First-principles data

PBEsol predicts that MoCu (P4/nmm) has a cell volume per atom of 13.7 A^3/atom. TPSS gives rhombohedral SrAl$_{2}$NbO$_{6}$ (R32) a near-Fermi-level density of states (DOS, window half-width ≈ 0.2 eV) of 0.470 states/eV per atom. GW (G₀W₀@LDA) predicts that WMoS3Te (P3m1) has a calculated band-gap energy of 0.99 eV. PBEsol predicts that Co4C2AsCl (P-6m2) has a formation energy of 0.12 eV atom⁻¹.